DFT results

crystal & space group & system & method & computed energy gap [eV] \\
\hline
AgAlSiSe4 & I-4 & +1% uniaxial strain along [001] & PBEsol & 1.85 \\
monocalcium aluminate (CaAl$_2$O$_4$) & #63 & - & HSE06 & 6.27 \\